Simulation summary

With r2SCAN with HSE06 band edges, we obtain for oxygen-site nitrogen in rutile hafnium(IV) oxide (under the most favorable growth conditions for the defect) (remark: further charges may be stable) a formation energy at the VBM for charge state 0 of 2.44 eV and a formation energy at the VBM for charge state -1 of 4.35 eV.

With DFT-r2SCAN, we obtain for orthorhombic Pt$_{2}$RuV [Pmmn] a mean spins by Hirshfeld partitioning (V) of 0.75 μB.

With DFT-r2SCAN, we obtain for gold-197 Mössbauer spectra of orthorhombic Au$_{2}$In$_{8}$Pd$_{3}$ [Cmmm] a quadrupole splitting ΔE$_{Q}$ of Au of 0.57 mm/s, a V$_{zz}$(Au) of 5.31 ×10²¹ V/m² and an asymmetry parameter η of the Au EFG tensor of 0.13.

Calculations on hexagonal ordered W$_{0.5}$Mo$_{0.5}$S$_{2}$ [P$\bar{6}$m2] with HSE06+SOC yield an intrinsic charge-carrier density (n$_{i}$, 600 K) of 1.9e+14 cm^-3.

Calculations on gold-197 Mössbauer spectra of tetragonal AlAu$_{4}$Li$_{3}$ [I4/mmm] with DFT-r2SCAN yield a quadrupole splitting ΔE$_{Q}$ of Au of 0.98 mm/s, a V$_{zz}$(Au) of 9.08 ×10²¹ V/m² and an asymmetry parameter η of the Au EFG tensor of 0.32.

With DFT-r2SCAN, we obtain for SrCu2GeSe4 [Ama2] an rms displacement of Ge along the a axis at 298 K of 0.092 Å, an rms vibrational amplitude of Ge in the b direction at 298 K of 0.100 Å, a square root of the c-axis mean-square displacement (MSD) of Ge at 298 K of 0.090 Å, an rms displacement of Se along the a axis at 298 K of 0.099 Å, an rms vibrational amplitude of Se in the b direction at 298 K of 0.108 Å and a square root of the c-axis mean-square displacement (MSD) of Se at 298 K of 0.098 Å.

Calculations on hexagonal BaGa$_{9}$Mn$_{2}$ [P6/mmm] with r2SCAN+SOC yield a Mn orbital moment for magnetization along the c axis of 0.013 Bohr magnetons and an orbital moment μ$_{L}$ of Mn for spins parallel to the a axis of 0.018 Bohr magnetons.

With DFT-r2SCAN, we obtain for the 197Au Mössbauer spectrum of CaAu4Al2 [I4/mmm] a quadrupole splitting ΔE$_{Q}$ of Au of 1.74 mm/s, a V$_{zz}$(Au) of 16.2 ×10²¹ V/m² and an asymmetry parameter η of the Au EFG tensor of 0.32.

With r2SCAN+SOC, we obtain for hexagonal AsMnTi [P$\bar{6}$2m] a Mn orbital moment for magnetization along the c axis of 0.020 Bohr magnetons and a m$_{orb}$(Mn) for M ∥ [210] of 0.019 Bohr magnetons.

Calculations on tetragonal SrY [P4/nmm] with DFT-r2SCAN yield a Drude plasma energy ħΩ_p of 1.65 eV, a square root of the mean-square Fermi velocity of 2.27 ×10⁵ m/s, a ρ$_{0}$ × λ of 44.4 ×10⁻¹⁶ Ω m², a plasma frequency along the direction where it is lowest of 1.19 eV, a maximum plasma frequency of 1.84 eV and a resistivity × MFP along the best axis of 37.5 ×10⁻¹⁶ Ω m².

With HSE06+SOC, we obtain for monoclinic Ag$_{4}$CdGe$_{2}$S$_{7}$ [Cc] a thermopower S (undoped, best-conducting direction, 900 K) of -962 μV K⁻¹, a thermoelectric power of the undoped crystal along its second-best conducting axis at 900 K of -915 μV K⁻¹ and a Seebeck coefficient α without doping (third most conductive axis, T = 900 K) of -888 μV K⁻¹.

Calculations on rhombohedral P$_{2}$S$_{6}$Sc [R3] with r2SCAN+rVV10 yield a one-dimensional rms displacement of Sc atoms at 298 K of 0.118 Å, a one-dimensional rms displacement of P atoms at 298 K of 0.109 Å and a one-dimensional rms displacement of S atoms at 298 K of 0.129 Å.

Calculations on a missing oxygen atom in ringwoodite (dimagnesium silicate) (under the most favorable growth conditions for the defect) with r2SCAN with HSE06 band edges yield a formation energy at the VBM for charge state +2 of -4.38 eV, a formation energy at the VBM for charge state +1 of -1.39 eV, a formation energy at the VBM for charge state 0 of 2.18 eV and a formation energy at the VBM for charge state -1 of 9.00 eV.

Calculations on EuRu2Ge2 [I4/mmm] with r2SCAN+U yield a magnetic Curie temperature of 54 K, a MFA critical temperature T$_{c}$ of 58 K, a Θ$_{CW}$ of 58 K and an energy width of the spin-wave spectrum of 6.0 meV. In experiments on it, the Curie-Weiss temperature is 62 K.

With r2SCAN+SOC, we obtain for V5Zn2 [I4/mmm] a MCA constant of 0.036 MJ/m³ and an E$_{MCA}$ of 0.0074 meV per magnetic atom.

Calculations on Li2NbO3 [P-1] with DFT-r2SCAN yield a ΔE$_{f}$ of -2.54 eV atom⁻¹.

Calculations on tetragonal CoGaV$_{2}$ [P4/mmm] with r2SCAN+SOC yield a MCA constant of 0.12 MJ/m³ and an E$_{MCA}$ of 0.037 meV per magnetic atom.

With DFT-HSE06, we obtain for interstitial H in Ga2GeTe [I-42d] a transition level (+/−) above E$_{v}$ of 0.60 eV and a transition level (+/−) below E$_{c}$ of 0.53 eV.

Calculations on CaScNi10 [Pmmm] with r2SCAN+SOC yield a MCA constant of 0.68 MJ/m³, an E$_{MCA}$ of 0.066 meV per magnetic atom, an anisotropy field B$_{a}$ of 5.4 T, a magnetic hardness parameter κ of 2.91 and a theoretical (BH)_max of 20 kJ/m³.

Calculations on a missing silicon atom in chalcopyrite magnesium silicon arsenide [I$\bar{4}$2d] with DFT-HSE06 yield a transition level (0/2−) above E$_{v}$ of 1.62 eV and a transition level (0/2−) below E$_{c}$ of 0.19 eV.

Calculations on Sc3IrGa3Si2 [P-62m] with DFT-r2SCAN yield a V$_{zz}$(Ir) of 5.81 ×10²¹ V/m² and an asymmetry parameter η of the Ir EFG tensor of 0.00.

With r2SCAN with HSE06 band edges, we obtain for H on O's site in Si2ON2 [Cmc21] (remark: further charges may be stable) a transition level (+/−) above E$_{v}$ of 3.78 eV and a transition level (+/−) below E$_{c}$ of 2.83 eV.

Calculations on tetragonal AlIrZn$_{2}$ [I4/mmm] with DFT-r2SCAN yield a V$_{zz}$(Ir) of -16.0 ×10²¹ V/m², an asymmetry parameter η of the Ir EFG tensor of 0.00, a magnitude of e²qQ/h at the Ir site of 315 MHz and a max. NQR freq. (Ir) of 157 MHz.

Calculations on tetragonal Ni$_{5}$Pt$_{4}$Rh [P4/mmm] with r2SCAN+SOC yield a Rh orbital moment for magnetization along the c axis of 0.071 Bohr magnetons and an orbital moment μ$_{L}$ of Rh for spins parallel to the a axis of 0.075 Bohr magnetons.

With r2SCAN+rVV10, we obtain for the InAs(111)A/MgB$_{4}$(100) interface a dipole-induced potential shift at the interface of 0.43 eV.

Calculations on half-Heusler GeNiTi [F$\bar{4}$3m] with DFT-r2SCAN yield a hole effective mass including the polaron correction of 1.2 m_e.

With r2SCAN+SOC, we obtain for VRuAs [P-62m] an orbital moment μ$_{L}$ of V for spins parallel to the a axis of -0.002 Bohr magnetons and a m$_{orb}$(V) for M ∥ [120] of -0.002 Bohr magnetons.

Calculations on monoclinic I$_{5}$Rb$_{6}$ [C2/m] with r2SCAN+rVV10 yield a density-of-states mass of conduction electrons of 2.7 m_e, an effective density of states in the conduction band at 300 K of 1.1e+20 cm^-3, a CB1–CB2 separation within the CBM spin channel of 0.76 eV, a hole mass of 3.3 m_e, a hole DOS effective mass of 3.3 m_e and a N$_{v}$ at 300 K of 1.5e+20 cm^-3.

Calculations on cubic FeFr$_{3}$H$_{6}$ [Fm$\bar{3}$m] with r2SCAN shifted to the HSE06 gap yield a long-wavelength limit of the optical refractive index n$_{∞}$ of 1.84, an electronic contribution to the dielectric constant of 3.40, an index of refraction n for 589 nm light of 1.88, an Abbe number of 29, a threshold energy for direct absorption of 1 per micrometer of 3.45 eV and a calculated offset of the absorption onset above the band gap of 0.65 eV.

Calculations on monoclinic GaIrLa$_{2}$ [P2$_{1}$/m] with DFT-r2SCAN yield a V$_{zz}$(Ir) of -32.8 ×10²¹ V/m², an asymmetry parameter η of the Ir EFG tensor of 0.63, a magnitude of e²qQ/h at the Ir site of 647 MHz and a max. NQR freq. (Ir) of 344 MHz.

Calculations on rhombohedral Am$_{3}$O$_{3}$S [R$\bar{3}$] with DFT-HSE06 yield a calculated band gap E$_{g}$ of 0.35 eV.

With r2SCAN+U+rVV10, we obtain for monoclinic Cl$_{3}$MoS$_{2}$ [P2$_{1}$/c] a number of 4d electrons per molybdenum atom in filled states of 4.7, a number of 3p electrons per sulfur atom in filled states of 3.9, a number of 3p electrons per chlorine atom in filled states of 5.4 and an occupied Cl 3p band center relative to the valence band maximum of -2.06 eV.